Calculated properties

OFR2 gives VSnS2Se2 (P-3m1) a calculated Eg of 0.00 eV.